{"compound": "B6 Ca2 O11", "space_group": "P2_1/c", "system": "neutral oxygen-site vacancy (VO), in the oxygen-rich limit, 4e position at fractional coordinates 0.4, 0.12, 0.1", "method": "r²SCAN", "ΔE_f [eV]": 6.13}
{"compound": "tetragonal Nb3Si", "system": "neutral niobium-site vacancy (VNb), Wyckoff site 8g, x = 0.1, y = 0.23, z = 0.02, niobium-rich environment", "method": "r²SCAN", "ΔE_f [eV]": 3.24}
{"compound": "orthorhombic SrCuO2", "system": "neutral oxygen-site vacancy (VO), 4c site (0, 0.56, 0.25), under O-rich conditions", "method": "r²SCAN", "ΔE_f [eV]": 2.74}
{"compound": "theta-Fe4Al13", "space_group": "C2/m", "system": "neutral aluminum-site vacancy (VAl), 2a site (0, 0, 0), Al-rich conditions", "method": "r²SCAN", "ΔE_f [eV]": 1.14}
{"compound": "type-I clathrate Na4Si23", "system": "neutral sodium-site vacancy (VNa), 2a site (0, 0, 0), Na-rich conditions", "method": "r²SCAN", "ΔE_f [eV]": 0.49}
{"compound": "Al4 C4 Hf1", "space_group": "P-3m1", "system": "neutral carbon-site vacancy (VC), 2d site at (1/3, 2/3, 0.63), C-rich limit", "method": "r²SCAN", "ΔE_f [eV]": 0.56}
{"compound": "cubic BAs", "space_group": "F-43m", "system": "neutral arsenic-site vacancy (VAs), As-rich chemical potentials", "method": "r²SCAN", "ΔE_f [eV]": 5.84}
{"compound": "Al2 Au3 Sr1", "space_group": "Pnma", "system": "neutral strontium-site vacancy (VSr), Sr-rich chemical potentials", "method": "r²SCAN", "ΔE_f [eV]": 3.25}
{"compound": "N2 O1 Si2", "space_group": "Cmc2_1", "system": "neutral nitrogen-site vacancy (VN), N-rich chemical potentials", "method": "r²SCAN", "ΔE_f [eV]": 5.92}
{"compound": "RbLaO2", "space_group": "R-3m", "system": "neutral Rb vacancy, Rb-rich", "method": "r²SCAN", "ΔE_f [eV]": 3.33}
{"compound": "B2 TiCo", "space_group": "Pm-3m", "system": "neutral titanium-site vacancy (VTi), Ti-rich chemical potentials", "method": "r²SCAN", "remark": "ends as Co on Ti's site beside a vacancy of Co", "ΔE_f [eV]": 2.85}
{"compound": "Heusler Fe2TiSn", "system": "neutral iron-site vacancy (VFe), Fe-rich chemical potentials", "method": "r²SCAN", "ΔE_f [eV]": 0.16}